DFT results

Compound, Space group, System, Method, Result
MnMoTa8, "P-1, #2", under 5 GPa, r2SCAN, maximum first-shell bond length around manganese 2.697 Å; relative change in volume ΔV/V_0 -2.237 %
Mn5Si, "Cmmm, #65", under 4 GPa, PBEsol, maximum first-shell bond length around manganese 2.392 Å; relative change in volume ΔV/V_0 -1.478 %
Fe3Mn2, "Fmmm, #69", under 3 GPa, PBEsol, maximum first-shell bond length around manganese 2.414 Å; relative change in volume ΔV/V_0 -1.219 %
manganese aluminium boride MAB phase, -, +1% strain applied along the [100] axis, r2SCAN, maximum first-shell bond length around manganese 2.152 Å; average strain perpendicular to the loading direction -0.330 %